Computed values

When an O vacancy in a stack of monoclinic ZrO2(010) between TiN(001) electrodes (7.2 Å from the electrode's outer plane at interface 1, in the monoclinic ZrO2, at a site bonded to 3 Zr, 9.2×10¹³ per cm²) is calculated with HSE06 (remark: one site in one model; includes a wider rearrangement of the stack; not checked against measurements), the scavenging energy to move this site's O into the electrode (negative if favourable) (on an inner site of the electrode's N in its middle plane, which is pushed towards the interface or into it) is 7.51 eV.
We ran LAK on an O vacancy in a stack of amorphous Al2O3 between TiN(001) electrodes (7.1 Å from the electrode's outer plane at interface 1, in the amorphous Al2O3, at a site bonded to 3 Al, 8.6×10¹³ per cm²) (remark: one site in one model; includes a wider rearrangement of the stack; not checked against measurements) and found that its scavenging energy of this site's O into the electrode onto an inner N site, the displaced N moving towards or into the interface (negative if favorable) is 4.90 eV.